* rutile germanium dioxide: r²SCAN ρ 6.19 g cm⁻³, energy relative to competing phases -471 meV atom⁻¹, cohesive energy E_c 4.97 eV atom⁻¹; vs measured: density 6.239 g/cm³ (α, tetragonal, 293 K), cohesive energy 340.9 kcal/mol (rutile)
* CdAl4As4Se [R3m, No. 160]: r²SCAN ρ 4.17 g cm⁻³, energy relative to competing phases 11 meV atom⁻¹, cohesive energy E_c 3.59 eV atom⁻¹
* Mo12NiSi3 [Pmmm, No. 47]: r2SCAN+rVV10 ρ 9.31 g cm⁻³, energy relative to competing phases 19 meV atom⁻¹, cohesive energy E_c 5.96 eV atom⁻¹, electronic DOS g(E_F) 0.45 per eV per atom
* Pt2SnBi3 [Pm]: r2SCAN+rVV10 ρ 12.32 g cm⁻³, energy relative to competing phases 21 meV atom⁻¹, cohesive energy E_c 4.21 eV atom⁻¹, electronic DOS g(E_F) 0.28 per eV per atom
* defect chalcopyrite cadmium indium telluride: r²SCAN ρ 5.56 g cm⁻³, energy relative to competing phases -18 meV atom⁻¹, cohesive energy E_c 2.64 eV atom⁻¹; vs measured: density 5.8 g/cm³
* AgZnInSe3 [Cm, No. 8]: r2SCAN+rVV10 ρ 5.63 g cm⁻³, energy relative to competing phases 18 meV atom⁻¹, cohesive energy E_c 3.18 eV atom⁻¹
* AgZnGaTe3 [Cm]: r2SCAN+rVV10 ρ 5.87 g cm⁻³, energy relative to competing phases 17 meV atom⁻¹, cohesive energy E_c 2.93 eV atom⁻¹
* Bi2Mg4O9 [P-3c1]: r²SCAN ρ 6.35 g cm⁻³, energy relative to competing phases -8 meV atom⁻¹, cohesive energy E_c 4.50 eV atom⁻¹
* Zr9TiIn2 [Pmmm]: r²SCAN ρ 6.77 g cm⁻³, energy relative to competing phases 42 meV atom⁻¹, cohesive energy E_c 5.21 eV atom⁻¹, electronic DOS g(E_F) 0.99 per eV per atom
* NaPd2Tl3 [Cmcm, No. 63]: r²SCAN ρ 10.55 g cm⁻³, energy relative to competing phases 11 meV atom⁻¹, cohesive energy E_c 2.80 eV atom⁻¹, electronic DOS g(E_F) 0.48 per eV per atom
* Gd2Os [Pnma, No. 62]: r2SCAN+rVV10 ρ 11.69 g cm⁻³, energy relative to competing phases 60 meV atom⁻¹, cohesive energy E_c 5.84 eV atom⁻¹, electronic DOS g(E_F) 0.70 per eV per atom
* Cs2PdAg2 [R-3m, No. 166]: r²SCAN ρ 4.53 g cm⁻³, energy relative to competing phases 24 meV atom⁻¹, cohesive energy E_c 2.26 eV atom⁻¹, electronic DOS g(E_F) 0.33 per eV per atom
* Cs3Ni2F7 [I4/mmm, No. 139]: r2SCAN+U ρ 5.31 g cm⁻³, energy relative to competing phases 28 meV atom⁻¹
* Os3Sn7 [Im-3m, No. 229]: r²SCAN ρ 11.10 g cm⁻³, energy relative to competing phases 52 meV atom⁻¹, cohesive energy E_c 4.67 eV atom⁻¹, electronic DOS g(E_F) 0.56 per eV per atom
* Sr3Hg2 [P4/mbm, No. 127]: r²SCAN ρ 6.06 g cm⁻³, energy relative to competing phases 5 meV atom⁻¹, cohesive energy E_c 1.74 eV atom⁻¹, electronic DOS g(E_F) 0.80 per eV per atom
* Lu3Pd4 [R-3]: r²SCAN ρ 11.69 g cm⁻³, energy relative to competing phases -7 meV atom⁻¹, cohesive energy E_c 5.17 eV atom⁻¹, electronic DOS g(E_F) 0.36 per eV per atom
* AsHS2 [Pna21, No. 33]: PBEsol ρ 3.17 g cm⁻³, energy relative to competing phases -12 meV atom⁻¹
* orthorhombic holmium orthoferrite: r²SCAN ρ 8.06 g cm⁻³, energy relative to competing phases -4 meV atom⁻¹; vs measured: density 7.956 g/cm³ (single crystal, X-ray density, X-ray diffraction)
* orthorhombic SrCuO2: r²SCAN ρ 5.34 g cm⁻³, energy relative to competing phases -10 meV atom⁻¹, cohesive energy E_c 4.77 eV atom⁻¹; vs measured: density 5.32 g/cm³ (single crystal, X-ray density)
* Be2GeSiN4 [I-4, No. 82]: r2SCAN+rVV10 ρ 4.16 g cm⁻³, energy relative to competing phases 6 meV atom⁻¹, cohesive energy E_c 5.62 eV atom⁻¹
* CsCu3S3 [Pm-3n, No. 223]: r²SCAN ρ 5.03 g cm⁻³, energy relative to competing phases -18 meV atom⁻¹, cohesive energy E_c 3.64 eV atom⁻¹, electronic DOS g(E_F) 0.64 per eV per atom
* chalcopyrite copper gallium telluride: r²SCAN ρ 5.91 g cm⁻³, energy relative to competing phases -36 meV atom⁻¹, cohesive energy E_c 3.16 eV atom⁻¹; vs measured: density 5.99 g/cm³ (chalcopyrite), cohesive energy 3.239 eV per atom (heat of atomization)
* double perovskite barium magnesium rhenium oxide: r²SCAN ρ 7.31 g cm⁻³, cohesive energy E_c 5.75 eV atom⁻¹, electronic DOS g(E_F) 0.396 per eV per atom
* Ag5Al6 [C2/m, No. 12]: r²SCAN ρ 6.43 g cm⁻³, energy relative to competing phases 53 meV atom⁻¹, cohesive energy E_c 3.25 eV atom⁻¹, electronic DOS g(E_F) 0.31 per eV per atom
* BaZnOS [Cmcm]: r²SCAN ρ 5.33 g cm⁻³, energy relative to competing phases -22 meV atom⁻¹, cohesive energy E_c 4.38 eV atom⁻¹
* A15 Nb3Te: r²SCAN ρ 9.22 g cm⁻³, energy relative to competing phases 29 meV atom⁻¹, cohesive energy E_c 5.62 eV atom⁻¹, electronic DOS g(E_F) 0.51 per eV per atom
* MgGaF5 [C2221, No. 20]: r²SCAN ρ 4.09 g cm⁻³, energy relative to competing phases 17 meV atom⁻¹, cohesive energy E_c 4.56 eV atom⁻¹
* Fe3Co4Al [Im-3m]: r²SCAN ρ 7.81 g cm⁻³, energy relative to competing phases 14 meV atom⁻¹, cohesive energy E_c 4.86 eV atom⁻¹, electronic DOS g(E_F) 0.20 per eV per atom
* BiRhTe [Pca21, No. 29]: r2SCAN+rVV10 ρ 10.45 g cm⁻³, energy relative to competing phases 6 meV atom⁻¹, cohesive energy E_c 4.06 eV atom⁻¹; vs measured: BiRhTe (pyrite type): density 10.61 g/cm³ (298 K, X-ray density)
* LiBiSi2O6 [C2/c]: r²SCAN ρ 5.25 g cm⁻³, energy relative to competing phases 28 meV atom⁻¹, cohesive energy E_c 5.53 eV atom⁻¹
* Sc2Au2Sn [P4/mbm, No. 127]: r²SCAN ρ 9.83 g cm⁻³, cohesive energy E_c 4.44 eV atom⁻¹, electronic DOS g(E_F) 0.34 per eV per atom
* Ba2HfO4 [I4/mmm, No. 139]: r²SCAN ρ 7.34 g cm⁻³, energy relative to competing phases -10 meV atom⁻¹, cohesive energy E_c 6.54 eV atom⁻¹